LiScW2O8 [C2/c, no. 15] by a photodiode's simulation (drift-diffusion, with HSE06's gap and AMSET on r²SCAN's bands) -> photodetector bandwidth 0.71 GHz, bandwidth-efficiency product (BEP) 0.71 GHz, photocurrent density at saturation 98.1 A/cm², QE (λ = 193 nm) 100 %